1. ZnMgO2 (Pna2_1): DFT (r2SCAN) electron density of states mass 0.31 m_e, effective density of conduction states at 300 K 4.4e+18 per cm³, distance to the next conduction band 3.88 eV, hole mass 3.9 m_e, hole density of states mass 5.1 m_e, effective density of valence states at 300 K 2.9e+20 per cm³
2. PdBaF5 (C2/c): DFT (r2SCAN) electron density of states mass 4.7 m_e, effective density of conduction states at 300 K 2.5e+20 per cm³, distance to the next conduction band of its spin 0.47 eV, hole mass 0.66 m_e, hole density of states mass 6.9 m_e, effective density of valence states at 300 K 4.6e+20 per cm³
3. CdAg2Cs3F9 (P-3m1): DFT (r2SCAN) electron density of states mass 2.4 m_e, effective density of conduction states at 300 K 9.5e+19 per cm³, distance to the next conduction band of its spin 0.00 eV, hole mass 0.99 m_e, hole density of states mass 1.6 m_e, effective density of valence states at 300 K 5.3e+19 per cm³
4. MgCuF6 (R-3): DFT (r2SCAN) electron density of states mass 26 m_e, effective density of conduction states at 300 K 3.4e+21 per cm³, distance to the next conduction band of its spin 0.61 eV, hole density of states mass 30 m_e, effective density of valence states at 300 K 4.1e+21 per cm³, distance to the next valence band of its spin 0.09 eV